Formula, Case, Method, Remark, Result
aqueous-phase Si–O bond breaking by OH⁻ in the Si(OH)3-OC(O)CH3 cluster modelling deposited SiO2, "plus 3 explicit H2O, etchant conc. 1 M, proceeding associatively on a path other than the lowest found", r²SCAN-D4/SMD//B3LYP-D4, this method missed its lab check, Gibbs free energy barrier at 25 °C (largest rise from the reactants or any preceding minimum) 52.7 kJ mol⁻¹
aqueous-phase water attack that cleaves the Si-C bond of a low-k carbon-doped oxide model (the Si(CH3)(OH)2-CH3 cluster), "explicit solvation +3 H2O, pure water, dissociative mechanism", DLPNO-CCSD(T)/CBS//B3LYP-D4 plus ωB97M-V/SMD solvation, this method missed its lab check, Gibbs free energy barrier at 25 °C (largest rise from the reactants or any preceding minimum) 215.4 kJ mol⁻¹; log10 of the per-bond transition state theory rate in s⁻¹ at 25 °C in pure H2O -24.9
"aqueous cleavage of the Si-C bond of SiF3-CH=CH2 (a cluster model of a low-k film, as made or after a plasma) by water", "associative reaction in pure water with 3 more waters included explicitly, alternative to the lowest route found", DLPNO-CCSD(T)/CBS//B3LYP-D4 plus ωB97M-V/SMD solvation, this method missed its lab check, Gibbs free energy barrier at 25 °C (largest rise from the reactants or any preceding minimum) 137.4 kJ mol⁻¹
Si–N bond cleavage by F⁻ in the silicon nitride cluster model Si(NH2)3-NH2 in aqueous solution, "no further explicit waters, etchant at 1 mol/L, associative path", ωB97M-V/SMD//B3LYP-D4, this method missed its lab check; with so few waters the barrier may be far off; ωB97M-V's Si-N barriers are far below those from measured etch rates, "Gibbs free energy barrier at 25 °C (largest rise from the reactants or any preceding minimum) 103.7 kJ mol⁻¹; lg(k/s⁻¹) per bond from Eyring theory at 25 °C and c(etchant) = 1 mol/L -5.4; log_10 of the second-order transition-state theory rate constant per bond in M⁻¹ s⁻¹ (25 °C, dilute limit) -5.4"
"aqueous cleavage of the Si-Si bond of Si(OH)2-Si on an edge of a ten-atom silicon cage capped with H, as on a (100) face (a cluster model of silicon), by water (helped by H3PO4)", "plus 3 explicit H2O, etchant conc. 1 M, proceeding associatively on a path other than the lowest found", r²SCAN-D4/SMD//B3LYP-D4, this method missed its lab check, Gibbs free energy barrier at 25 °C (largest rise from the reactants or any preceding minimum) 83.2 kJ mol⁻¹
"Ge–Si bond scission in aqueous Ge(SiH3)2(OH)-SiH3, a molecular model of SiGe, by H2O with the aid of NH3", "3 additional explicit water molecules, 1 M etchant, associative mechanism", LC-ωPBE-D3(BJ)/SMD//B3LYP-D4, this method missed its lab check; ωB97M-V's barriers for Ge and SiGe are far above those from measured etch rates, Gibbs free energy barrier at 25 °C (largest rise from the reactants or any preceding minimum) 130.3 kJ mol⁻¹; lg(k/s⁻¹) per bond from Eyring theory at 25 °C and c(etchant) = 1 mol/L -10.0
neutral aqueous hydrolysis of SiH(GeH3)2–OH (a cluster mimicking SiGe) at the Si–O bond, "associative mechanism, in pure water, 3 extra water molecules treated explicitly", r²SCAN-D4/SMD//B3LYP-D4, this method missed its lab check, Gibbs free energy barrier at 25 °C (largest rise from the reactants or any preceding minimum) 76.9 kJ mol⁻¹; log10 of the per-bond transition state theory rate in s⁻¹ at 25 °C in pure H2O -0.7
the aqueous cleavage of the Si-O bond of Si(OH)F2-OSiH3 (a cluster model of SiO2) by acid hydrolysis with H3O⁺, "no further explicit waters, etchant at 1 mol/L, associative path", PBE0-D3(BJ)/SMD//B3LYP-D4, this method missed its lab check; with so few waters the barrier may be far off, Gibbs free energy barrier at 25 °C (largest rise from the reactants or any preceding minimum) 96.4 kJ mol⁻¹; lg(k/s⁻¹) per bond from Eyring theory at 25 °C and c(etchant) = 1 mol/L -4.1
the aqueous cleavage of the Mo-O bond of MoO2(OH)-OMoO2OH (a cluster model of MoO3) by HF2⁻, "no further explicit waters, etchant at 1 mol/L, a path on which the metal first binds the new group", ωB97M-V/C-PCM//B3LYP-D4, "this method missed its lab check; another path, with a much lower barrier, may be taken instead; the metal has fewer neighbors than in many solids, so may react far more easily than its film; the metal may hold too few waters; with so few waters the barrier may be far off; ωB97M-V's barriers on metals are below measured ones; forms with a further bridge, which can be much lower, were left out", Gibbs free energy barrier at 25 °C (largest rise from the reactants or any preceding minimum) 2.8 kJ mol⁻¹; lg(k/s⁻¹) per bond from Eyring theory at 25 °C and c(etchant) = 1 mol/L 12.3
aqueous cleavage of the Si-O bond of SiF3-OSO2OH (a cluster model of SiO2 in sulfuric acid) by F⁻, "etchant conc. 1 M, 3 added explicit waters, 2nd alternate to the lowest path located, associative type", ωB97M-V/C-PCM//B3LYP-D4, this method missed its lab check, Gibbs free energy barrier at 25 °C (largest rise from the reactants or any preceding minimum) 26.3 kJ mol⁻¹
aqueous etch step in which H2O cleaves the Si-Si bond of Si(OH)3-Si(SiH3)(GeH3)2 (cluster model of SiGe), "associative mechanism, in pure water, 3 extra water molecules treated explicitly", LC-ωPBE-D3(BJ)/SMD//B3LYP-D4, this method missed its lab check, Gibbs free energy barrier at 25 °C (largest rise from the reactants or any preceding minimum) 95.4 kJ mol⁻¹; log10 of the per-bond transition state theory rate in s⁻¹ at 25 °C in pure H2O -3.9
Si–Si bond rupture in aqueous medium with OH⁻ as the etching species (silicon represented by the cluster Si(SiH3)(OH)2–SiH3), "+1 explicit H2O, [etchant] = 1 M, associative route", PBE0-D3(BJ)/SMD//B3LYP-D4, this method missed its lab check; with so few waters the barrier may be far off, Gibbs free energy barrier at 25 °C (largest rise from the reactants or any preceding minimum) 46.9 kJ mol⁻¹; lg(k/s⁻¹) per bond from Eyring theory at 25 °C and c(etchant) = 1 mol/L 4.6
neutral aqueous hydrolysis of Ti(OH)3–OTi(OH)3 (a cluster mimicking TiO2) at the Ti–O bond, "hydrolysis in pure water, 2 additional explicit water molecules", ωB97M-V/SMD//B3LYP-D4, "this method missed its lab check; the metal has fewer neighbors than in many solids, so may react far more easily than its film; the metal may hold too few waters; ωB97M-V's barriers on metals are below measured ones; forms with a further bridge, which can be much lower, were left out", Gibbs free energy barrier at 25 °C (largest rise from the reactants or any preceding minimum) 40.9 kJ mol⁻¹; log10 of the per-bond transition state theory rate in s⁻¹ at 25 °C in pure H2O 5.6
wet-etch step in which HF and H3O⁺ in water jointly break the Ga-N bond of the GaN cluster model Ga(NH2)2(NH3)-NHGa(NH2)2(NH3), "with 3 extra waters treated explicitly, 1 mol L⁻¹ preassembled etchant, metal first coordinates the incoming group", ωB97M-V/C-PCM//B3LYP-D4, "this method missed its lab check; the metal has fewer neighbors than in many solids, so may react far more easily than its film; the metal may hold too few waters; ωB97M-V's barriers on metals are below measured ones; forms with a further bridge, which can be much lower, were left out", Gibbs free energy barrier at 25 °C (largest rise from the reactants or any preceding minimum) 69.8 kJ mol⁻¹; base-10 logarithm of the per-bond Eyring rate in s⁻¹ at 25 °C and a pre-associated etchant concentration of 1 mol L⁻¹ 0.6
Si-O bond breaking by the H3PO4/H3O⁺ pair in the water-solvated Si(OSiH3)2(CH3)-OSiH3 cluster model of a low-dielectric-constant organosilicate, "3 additional explicit water molecules, 1 M preassociated etchant, direct pathway without adduct formation", ωB97M-V/SMD//B3LYP-D4, this method missed its lab check, Gibbs free energy barrier at 25 °C (largest rise from the reactants or any preceding minimum) 79.0 kJ mol⁻¹; base-10 logarithm of the per-bond Eyring rate in s⁻¹ at 25 °C and a pre-associated etchant concentration of 1 mol L⁻¹ -1.0
HF-mediated Si–O bond scission in the SiO2 model cluster Si(OH)F2-OSiH3 in water, "plus 4 explicit H2O, etchant conc. 1 M, proceeding associatively on a path other than the lowest found", DLPNO-CCSD(T)/CBS//B3LYP-D4 plus ωB97M-V/SMD solvation, this method missed its lab check, Gibbs free energy barrier at 25 °C (largest rise from the reactants or any preceding minimum) 49.1 kJ mol⁻¹
the aqueous cleavage of the Si-O bond of Si(OH)3-OSi(OH)3 (a cluster model of SiO2) by H3PO4, "6 further explicit waters, etchant at 1 mol/L, an alternative to the lowest path found, associative path", PBE0-D3(BJ)/SMD//B3LYP-D4, this method missed its lab check, Gibbs free energy barrier at 25 °C (largest rise from the reactants or any preceding minimum) 73.6 kJ mol⁻¹
Ge-Si bond oxidation in an aqueous medium with HO2⁻ as the oxidant (SiGe represented by a GeH2(SiH3)-SiH3 cluster), "reactants plus 4 explicit H2O, etchant conc. 1 M, multistep oxidative route", LC-ωPBE-D3(BJ)/SMD//B3LYP-D4, this method missed its lab check; ωB97M-V's barriers for Ge and SiGe are far above those from measured etch rates, Gibbs free energy barrier at 25 °C (largest rise from the reactants or any preceding minimum) 74.1 kJ mol⁻¹; lg(k/s⁻¹) per bond from Eyring theory at 25 °C and c(etchant) = 1 mol/L -0.2
Hf-N bond breaking by aqueous H3PO4 etchant on surface-oxidized Hf nitride (surface cluster model HfF3-NH2), "3 extra explicit H2O, [etchant] = 1 M, incoming ligand coordinates to the metal first", PBE0-D3(BJ)/SMD//B3LYP-D4, "this method missed its lab check; the metal has fewer neighbors than in many solids, so may react far more easily than its film; the metal may hold too few waters; ωB97M-V's barriers on metals are below measured ones", Gibbs free energy barrier at 25 °C (largest rise from the reactants or any preceding minimum) 55.5 kJ mol⁻¹; lg(k/s⁻¹) per bond from Eyring theory at 25 °C and c(etchant) = 1 mol/L 3.1
aqueous cleavage of the B-O bond of [BF3-OSiH3]⁻ (a cluster model of borosilicate glass) by water (helped by H3PO4), "1 M etchant, +3 explicit H2O, direct reaction, no adduct formed", PBE0-D3(BJ)/SMD//B3LYP-D4, this method missed its lab check, Gibbs free energy barrier at 25 °C (largest rise from the reactants or any preceding minimum) 130.5 kJ mol⁻¹; lg(k/s⁻¹) per bond from Eyring theory at 25 °C and c(etchant) = 1 mol/L -10.1
aqueous-phase Si-Si bond-breaking reaction of HF with Si(OH)3-Si(GeH3)3 (a model compound for SiGe), "3 additional explicit water molecules, 1 M etchant, associative mechanism", ωB97M-V/SMD//B3LYP-D4, this method missed its lab check, "Gibbs free energy barrier at 25 °C (largest rise from the reactants or any preceding minimum) 58.7 kJ mol⁻¹; lg(k/s⁻¹) per bond from Eyring theory at 25 °C and c(etchant) = 1 mol/L 2.5; log_10 of the second-order transition-state theory rate constant per bond in M⁻¹ s⁻¹ (25 °C, dilute limit) 2.5"
the aqueous cleavage of the Si-F bond of Si(OH)3-F by water, "no further explicit waters, etchant at 1 mol/L, associative path", PBE0-D3(BJ)/SMD//B3LYP-D4, this method missed its lab check, Gibbs free energy barrier at 25 °C (largest rise from the reactants or any preceding minimum) 130.6 kJ mol⁻¹; log10 of the per-bond transition state theory rate in s⁻¹ at 25 °C in pure H2O -10.1
the aqueous cleavage of the Zr-O bond of ZrF3-OZr(OH)3 (a cluster model of ZrO2) by H3PO4, "3 further explicit waters, etchant at 1 mol/L, an alternative to the lowest path found, a path on which the metal first binds the new group", LC-ωPBE-D3(BJ)/SMD//B3LYP-D4, "this method missed its lab check; the metal has fewer neighbors than in many solids, so may react far more easily than its film; the metal may hold too few waters; ωB97M-V's barriers on metals are below measured ones; forms with a further bridge, which can be much lower, were left out", Gibbs free energy barrier at 25 °C (largest rise from the reactants or any preceding minimum) 45.0 kJ mol⁻¹
aqueous oxidation of the Si-Si bond of Si(OH)3-SiH2BH3⁻ (a cluster model of boron-doped silicon) by peracetic acid, "alternative to the lowest reaction path found, via single-step oxidation, 3 extra explicit waters, c(etchant) = 1 mol/L", PBE0-D3(BJ)/SMD//B3LYP-D4, this method missed its lab check, Gibbs free energy barrier at 25 °C (largest rise from the reactants or any preceding minimum) 86.5 kJ mol⁻¹